Computed values

Formula & Symmetry & System & Theory & Remark & Result \\
\hline
WC-type niobium(III) nitride & - & +1.5% [0001]/[11-20] shear strain & HSE06 & - & electronic DOS in a window of about ±0.2 eV centered on the Fermi energy 0.027 states/eV per atom \\
BaPdSb2 & Cmcm & - & HSE06 & doubtful & electronic DOS in a window of about ±0.2 eV centered on the Fermi energy 0.285 states/eV per atom \\
Ti3Al7 & C2/m & (001) plane strained biaxially by -3.6% & WC & - & electronic DOS in a window of about ±0.2 eV centered on the Fermi energy 0.466 states/eV per atom \\
VSi & P213 & - & r2SCAN & - & electronic DOS in a window of about ±0.2 eV centered on the Fermi energy 0.447 states/eV per atom; isotropic shear modulus μ (Hill approximation) 85.46 GPa; Young's modulus (Voigt–Reuss–Hill average) 222.9 GPa; elastic modulus C11 317.0 GPa; elastic modulus C12 126.4 GPa; elastic modulus C44 79.47 GPa \\
TaNbMo2 & Pmmm & (010) plane strained biaxially by -3% & SOGGA & - & electronic DOS in a window of about ±0.2 eV centered on the Fermi energy 0.623 states/eV per atom; average Fermi velocity 7.301 10⁵ m/s; strain energy E_s 34.70 meV per atom; mean in-plane stress (negative in compression) -11.60 GPa \\
Mg3La3Pt2Ni & P-62m & - & SCAN & - & electronic DOS in a window of about ±0.2 eV centered on the Fermi energy 0.752 states/eV per atom \\
ScLiAlSn & Pmmm & - & PBEsol & - & electronic DOS in a window of about ±0.2 eV centered on the Fermi energy 0.308 states/eV per atom; average Fermi velocity 6.457 10⁵ m/s; isotropic shear modulus μ (Hill approximation) 53.14 GPa; Young's modulus (Voigt–Reuss–Hill average) 125.8 GPa; ν_VRH 0.184; v_L (polycrystal) 5.578 km s⁻¹ \\
Ga2Al2N3P & Cm & - & optB88-vdW & - & electronic DOS in a window of about ±0.2 eV centered on the Fermi energy 0.029 states/eV per atom \\
SnSb3 & Pmm2 & - & revTPSS & doubtful: it relaxed to a cell whose proportions differ from the given one's by over 8% & electronic DOS in a window of about ±0.2 eV centered on the Fermi energy 0.486 states/eV per atom; average Fermi velocity 6.924 10⁵ m/s; ΔE (vs. R-3m phase) 13.13 meV per atom \\
MnIrZn4 & Immm & - & HSE06 & not the ground state & electronic DOS in a window of about ±0.2 eV centered on the Fermi energy 0.169 states/eV per atom; electron spin polarization in an energy window around E_F 27.00 %; maximum spin magnetic moment on a single atom 4.295 Bohr magnetons \\
FeB (iron monoboride) & P-6m2 & +0.75% axial strain in the [1-100] direction & LDA & - & electronic DOS in a window of about ±0.2 eV centered on the Fermi energy 0.435 states/eV per atom; average Fermi velocity 3.674 10⁵ m/s; strain energy E_s 0.524 meV per atom; tension-positive uniaxial stress 2.950 GPa \\
PdNiIn2Bi & P3m1 & (10-10) plane strained biaxially by +2.25% & vdW-DF3-opt1 & - & electronic DOS in a window of about ±0.2 eV centered on the Fermi energy 0.489 states/eV per atom \\
Mo2ReS4Se2 & Cm & (001) in-plane biaxial strain of +1.5%, no out-of-plane cell relaxation & rev-vdW-DF2 & doubtful: the average over energy may be far from the value at the Fermi level itself, and can even change the other way & electronic DOS in a window of about ±0.2 eV centered on the Fermi energy 0.622 states/eV per atom \\
Hf2Pd3Au4 & C2/m & - & AM05 & - & electronic DOS in a window of about ±0.2 eV centered on the Fermi energy 0.320 states/eV per atom \\
ScGe2 (scandium digermanide) & C2/m & - & HSE06 & - & electronic DOS in a window of about ±0.2 eV centered on the Fermi energy 0.234 states/eV per atom \\
Co5Ga4Al & P4/mmm & - & r2SCAN+rVV10 & doubtful: the average over energy may be far from the value at the Fermi level itself, and can even change the other way & electronic DOS in a window of about ±0.2 eV centered on the Fermi energy 0.542 states/eV per atom \\